B3LYP predicts that hexagonal MgSe6Zn5 [P-62m] has a calculated band gap of 1.4 eV.